Computed values

Task: estimate the HSE result for KAlS₂ [P-4m2, No. 115].
Answer: theoretical density 2.070 g/cm3, ⟨d_NN⟩ 2.474 Å, a-axis length 3.769 Å, lattice constant c 7.353 Å and average distance from the K site to its 4 nearest neighbors 3.038 Å

Task: estimate the GGA-PBEsol result for AgHgBiF6 [P3].
Answer: theoretical density 8.646 g/cm3, ⟨d_NN⟩ 2.395 Å, a-axis length 6.220 Å, lattice constant c 3.620 Å and average distance from the Ag site to its 6 nearest neighbors 2.425 Å

Q: What does r²SCAN give for CaMgTi₂O₆ [R3, No. 146]?
A: The theoretical density is 3.832 g/cm3, the ⟨d_NN⟩ is 1.940 Å, the a-axis length is 5.189 Å, the lattice constant c is 14.28 Å, the average bond length from Mg to its 6 closest atoms is 2.115 Å and the average bond length from Ca to its 6 closest atoms is 2.346 Å.

Q: What does r²SCAN give for CrNbC2 [Pmm2]?
A: The theoretical density is 7.053 g/cm3, the ⟨d_NN⟩ is 2.113 Å, the a-axis length is 2.757 Å, the b lattice parameter is 2.909 Å, the lattice constant c is 4.959 Å and the average distance from the Cr site to its 6 nearest neighbors is 2.104 Å.

Q: What does r²SCAN give for TiVC [Cm, No. 8]?
A: The theoretical density is 5.176 g/cm3, the ⟨d_NN⟩ is 2.045 Å, the a-axis length is 5.083 Å, the b lattice parameter is 8.892 Å, the lattice constant c is 4.719 Å and the β (conventional cell) is 90.34 °.

Task: estimate the r²SCAN result for Na2SnGeCl6 [R3].
Answer: theoretical density 2.471 g/cm3, ⟨d_NN⟩ 2.531 Å, a-axis length 7.299 Å, lattice constant c 19.66 Å, average bond length from Ge to its 3 closest atoms 2.385 Å and average bond length from Sn to its 3 closest atoms 2.568 Å

Q: What does HSE give for ScZnAsO [R-3m, No. 166]?
A: The theoretical density is 5.311 g/cm3, the ⟨d_NN⟩ is 2.208 Å, the a-axis length is 3.837 Å, the lattice constant c is 29.61 Å and the average distance from the Sc site to its 4 nearest neighbors is 2.197 Å.

Q: What does r²SCAN give for LiYTe₂ [P4/mmm, No. 123]?
A: The theoretical density is 5.068 g/cm3, the ⟨d_NN⟩ is 2.997 Å, the a-axis length is 4.380 Å, the lattice constant c is 5.995 Å and the average distance from the Te site to its 6 nearest neighbors is 3.064 Å.

Task: estimate the r²SCAN result for CsBe₄As₃ [P4/mmm, No. 123].
Answer: theoretical density 4.324 g/cm3, ⟨d_NN⟩ 2.456 Å, a-axis length 3.811 Å, lattice constant c 10.41 Å and average distance from the Be site to its 9 nearest neighbors 2.559 Å

Q: What does r²SCAN give for Sr₂Pb₂Ge₂Sb₃As [Cm, No. 8]?
A: The theoretical density is 6.339 g/cm3, the ⟨d_NN⟩ is 2.930 Å, the a-axis length is 18.70 Å, the b lattice parameter is 4.381 Å, the lattice constant c is 7.583 Å and the β (conventional cell) is 97.78 °.

Task: estimate the r²SCAN result for SrCaW₂O₈ [I-4, No. 82].
Answer: theoretical density 6.234 g/cm3, ⟨d_NN⟩ 1.908 Å, a-axis length 5.342 Å, lattice constant c 11.63 Å, average bond length from Sr to its 8 closest atoms 2.557 Å and average bond length from Ca to its 8 closest atoms 2.498 Å

Q: What does r²SCAN give for VMnGa [I4mm, No. 107]?
A: The theoretical density is 7.777 g/cm3, the ⟨d_NN⟩ is 2.459 Å, the a-axis length is 2.967 Å, the lattice constant c is 8.520 Å and the average distance from the Ga site to its 14 nearest neighbors is 2.725 Å.

Q: What does r²SCAN give for ordered In₀.₅Al₀.₅N [R3m, No. 160]?
A: The theoretical density is 5.449 g/cm3, the ⟨d_NN⟩ is 1.971 Å, the a-axis length is 3.302 Å, the lattice constant c is 32.88 Å and the average distance from the N site to its 4 nearest neighbors is 2.037 Å.

Q: What does r²SCAN give for ordered HgSe₀.₅Te₀.₅ [P3m1, No. 156]?
A: The theoretical density is 7.757 g/cm3, the ⟨d_NN⟩ is 2.737 Å, the a-axis length is 4.511 Å, the lattice constant c is 14.77 Å and the average distance from the Hg site to its 4 nearest neighbors is 2.766 Å.

Q: What does r²SCAN give for Hf2TaVC4 [I4/mmm]?
A: The theoretical density is 11.69 g/cm3, the ⟨d_NN⟩ is 2.237 Å, the a-axis length is 4.495 Å, the lattice constant c is 8.953 Å and the average distance from the V site to its 6 nearest neighbors is 2.247 Å.

Task: estimate the GGA-PBEsol result for CdScSe₂ [P4/mmm, No. 123].
Answer: theoretical density 6.082 g/cm3, ⟨d_NN⟩ 2.760 Å, a-axis length 3.904 Å, lattice constant c 5.649 Å and average distance from the Cd site to its 6 nearest neighbors 2.782 Å

Task: estimate the r²SCAN result for Ga5N3P2 [R-3m].
Answer: theoretical density 6.215 g/cm3, ⟨d_NN⟩ 2.255 Å, a-axis length 3.168 Å, lattice constant c 41.73 Å and mean radius of the first coordination shell around the gallium site 2.251 Å

Task: estimate the HSE06+D3 result for Zn₂F₃I [Cm, No. 8].
Answer: theoretical density 3.664 g/cm3, ⟨d_NN⟩ 2.051 Å, a-axis length 11.58 Å, b lattice parameter 5.881 Å, lattice constant c 4.431 Å and β (conventional cell) 109.1 °

Q: What does r²SCAN give for Rb2SrSnPbSe4 [Cm]?
A: The theoretical density is 4.849 g/cm3, the ⟨d_NN⟩ is 2.927 Å, the a-axis length is 18.46 Å, the b lattice parameter is 4.289 Å, the lattice constant c is 8.837 Å and the β (conventional cell) is 118.2 °.

Q: What does r²SCAN give for nickel germanide [P6/mmm, No. 191]?
A: The theoretical density is 7.840 g/cm3, the ⟨d_NN⟩ is 2.436 Å, the a-axis length is 4.958 Å, the lattice constant c is 3.920 Å and the shortest Ni nearest-neighbor distance is 2.427 Å.

Q: What does r²SCAN give for CsKPdH₂ [I4mm, No. 107]?
A: The theoretical density is 3.778 g/cm3, the ⟨d_NN⟩ is 2.222 Å, the a-axis length is 4.301 Å, the lattice constant c is 13.33 Å and the average distance from the Cs site to its 5 nearest neighbors is 3.045 Å.

Task: estimate the r²SCAN result for PtCu₂ [P-62m, No. 189].
Answer: theoretical density 13.43 g/cm3, ⟨d_NN⟩ 2.555 Å, a-axis length 7.194 Å, lattice constant c 2.666 Å and average distance from the Pt site to its 11 nearest neighbors 2.610 Å

Q: What does r2SCAN+D3(BJ) give for CdTlF₆ [P-1, No. 2]?
A: The theoretical density is 5.798 g/cm3, the ⟨d_NN⟩ is 2.132 Å, the a-axis length is 5.286 Å, the b lattice parameter is 5.286 Å, the lattice constant c is 5.942 Å and the average distance from the Cd site to its 4 nearest neighbors is 2.136 Å.

Task: estimate the r²SCAN result for ordered Zn₀.₅Cd₀.₅S [P-4m2, No. 115].
Answer: theoretical density 4.500 g/cm3, ⟨d_NN⟩ 2.398 Å, average bond length from Zn to its 4 closest atoms 2.355 Å and average bond length from Cd to its 4 closest atoms 2.528 Å

Task: estimate the r²SCAN result for Ta₂WV₂C₅ [P3m1, No. 156].
Answer: theoretical density 11.29 g/cm3, ⟨d_NN⟩ 2.172 Å, a-axis length 2.948 Å, lattice constant c 13.83 Å and average distance from the V site to its 6 nearest neighbors 2.143 Å

Task: estimate the GGA-PBEsol result for MgZn₅ [R32, No. 155].
Answer: theoretical density 6.475 g/cm3, ⟨d_NN⟩ 2.697 Å, a-axis length 4.681 Å, lattice constant c 14.24 Å and average distance from the Zn site to its 12 nearest neighbors 2.772 Å

Q: What does r²SCAN give for Nb3W2V [P4/mmm]?
A: The theoretical density is 11.71 g/cm3, the ⟨d_NN⟩ is 2.771 Å, the a-axis length is 3.208 Å, the lattice constant c is 9.607 Å and the mean radius of the first coordination shell around the niobium site is 2.918 Å.

Q: What does HSE give for La₂Pb₂SO₃Cl₂ [Pm, No. 6]?
A: The theoretical density is 5.766 g/cm3, the ⟨d_NN⟩ is 2.508 Å, the a-axis length is 7.145 Å, the b lattice parameter is 4.073 Å, the lattice constant c is 8.688 Å and the β (conventional cell) is 106.2 °.

Q: What does GGA-PBEsol give for Ba2CaSnTe4 [P2/m]?
A: The theoretical density is 5.380 g/cm3, the ⟨d_NN⟩ is 3.259 Å, the a-axis length is 8.113 Å, the b lattice parameter is 4.676 Å, the lattice constant c is 8.137 Å and the β (conventional cell) is 109.3 °.

Task: estimate the r²SCAN result for NbNiCu [I4mm, No. 107].
Answer: theoretical density 8.923 g/cm3, ⟨d_NN⟩ 2.553 Å, a-axis length 3.151 Å, lattice constant c 8.064 Å and average distance from the Nb site to its 10 nearest neighbors 2.634 Å

Q: What does r2SCAN+D3(BJ) give for Mg₂Ga₂Se₅ [P-3m1, No. 164]?
A: The theoretical density is 4.670 g/cm3, the ⟨d_NN⟩ is 2.464 Å, the a-axis length is 3.872 Å, the lattice constant c is 15.97 Å and the average distance from the Ga site to its 4 nearest neighbors is 2.438 Å.

Q: What does GGA-PBEsol give for Ta₉SnPb₂ [C2/m, No. 12]?
A: The theoretical density is 16.13 g/cm3, the ⟨d_NN⟩ is 2.865 Å, the a-axis length is 9.881 Å, the b lattice parameter is 6.162 Å, the lattice constant c is 7.439 Å and the β (conventional cell) is 100.7 °.